Simulation summary

low-density a-InGaZnO<sub>4</sub> (ρ = 5.53 g/cm³), O atom (bonded to 2 In and 1 Ga; 3.28 Å from the defect) at interstitial H (charge -1; as a hydroxyl; nearest metals In at 2.5 Å, Ga at 2.6 Å, In at 2.8 Å, In at 2.8 Å and Zn at 2.9 Å) | HSE06 on r2SCAN geometries (remark: such values missed their lab check; a learned potential made the glass; it may ionize in a larger cell; metals trap two of the electrons, and in HSE06 such forms are almost never as stable as charge +1) | quadrupole coupling C_Q of ¹⁷O: 5.99 MHz